Computed values

At the r2SCAN meta-GGA level, half-Heusler NbCoSb shows an absorptive part of the interband relative permittivity at 3 eV of 17 and an absorptive part of the interband relative permittivity at 5 eV of 10.